First-principles data

Calculations on hydrogen replacing oxygen (H(O)) (4-fold site) in YNbO4 (yttrium orthoniobate) (P2/c) (1 out of 16) with DFT-PBEsol yield a net magnetic moment of the simulation cell (spin only) of 1 Bohr magnetons and a highest spin moment of any atom of 0.409 Bohr magnetons.
Calculations on a film with its surfaces parallel to the (110) planes of MgZnO2 (t_film ≈ 8 Å, surface ∥ parent {100}_cubic) with HSE06@PBE yield a theoretical smallest direct gap of 4.272 eV.
With PBE+D3(BJ), we obtain for an isolated sheet of Cd3HgCl5Br3 (Cm) (1L) a formation energy of -0.95 eV atom⁻¹.
With HSE06@PBE, we obtain for the wurtzite gallium monoarsenide(10-10) surface (P63mc) (13.9 Å thick film) a theoretical smallest direct gap of 1.471 eV. As measured, bulk GaAs (zincblende, F-43m) has a band gap of 1.42 eV (298 K).
With DFT (LDA), we obtain for the trigonal tellurium(0001) surface (9.9 Å thick film) a WF of 4.85 eV. As measured, Te (P3121) has a work function of 4.73 eV (approximate, photoelectric threshold).
With PET-OMat-S (machine-learned potential), we obtain for Ga5AlAsSb5 (Cm) a bulk modulus of 46 GPa.
Calculations on zinc replacing indium (Zn(In)) in YSc2InN4 (I-4m2) (1 out of 4) with DFT-PBE yield an energy of substitution of 0.91 eV.
Calculations on PdPt3Ge4 (Pm) with SevenNet-0 (machine-learned potential) yield an average volume per atom of 16.8 Å^3/atom.
With rSCAN, we obtain for CaZn3F8 (Pm-3m) a m_e* of 0.45 m₀.
With DFT-HSE06, we obtain for the Os2P2NCl(010) surface (Pc) (16.8 Å thick film) an ionization potential (IP) of 5.31 eV.
Calculations on a neutral sulfur-on-selenium antisite (S(Se)) (site 2 of 7) in WMo3SSe7 (P3m1) (36-atom supercell, elemental reference states) with rev-vdW-DF2 yield a defect formation energy of -0.51 eV.
With DFT (LDA), we obtain for the (11-20) surface of α-GeTe (R3m) (16.9 Å film) an EA of 4.24 eV. Experimentally, GeTe (R3m) has an electron affinity of 4.2 eV (2e+20 carriers per cm³, from Al-Al2O3-GeTe junction, tunnelling).
Calculations on Be2CdZnTe3Se (Cm) with DFT-PBEsol yield a theoretical density of 5.532 g/cm3, a ⟨d_NN⟩ of 2.408 angstrom, a length of lattice vector a of 13.51 angstrom, a b-axis length of 4.109 angstrom, a unit-cell parameter c of 7.201 angstrom and an interaxial angle β in the conventional cell of 99.00 deg.
With DFT (LDA), we obtain for h-TiAl2 a density of states N(E) averaged over approximately E_F ± 0.4 eV of 0.479 states/eV per atom.
With HSE06@PBE, we obtain for the CdHgZn2S4(11-20) surface (P3m1) (8.0 Å thick film) a theoretical smallest direct gap of 2.559 eV.
Calculations on the Cd2SSe(100) surface (Pmn21) (8.3 Å thick film) with DFT (LDA) yield a theoretical smallest direct gap of 1.613 eV.